First-principles data

DFT (r2SCAN) predicts that trigonal LaCrTeO6 in P-31c, trigonal has a density of 5.71 g/cm³, an energy above competing phases of -32 meV/atom and a cohesive energy of 5.32 eV/atom.